Computed values

PbGdAuTe3 (Cmcm), 197Au Mössbauer spectrum / r²SCAN+rVV10 / electric quadrupole splitting at the gold nucleus: 0.68 mm/s / V_zz at the Au nucleus: 5.85 ×10²¹ V/m² / gold electric field gradient (EFG) asymmetry parameter: 0.75
CoFe2Si (P4mm) / r²SCAN+SOC / MCA constant: -0.75 MJ/m³ / MCA energy: -0.068 meV per magnetic atom